Simulation summary

crystal	space group	system	theory	result
MgLaPt	P4/nmm, No. 129	-	PBEsol	calculated band gap 0.0 eV
BaLaNi₂As₂	P3̄m1, No. 164	antimony substitutional on arsenic (Sb_{As}), 1 in 8	PBEsol	substitution energy 0.6 eV